We ran MACE-MPA-0+D3(BJ) (machine-learned potential) on MgZnTe2 (P-4m2, No. 115) (remark: without LO-TO splitting) and found that its ω_max(Γ) is 266 1/cm.

We ran PET-OMat-S (machine-learned potential) on WSiO4 (F-43m, No. 216) and found that its volume is 23.2 Å3/atom.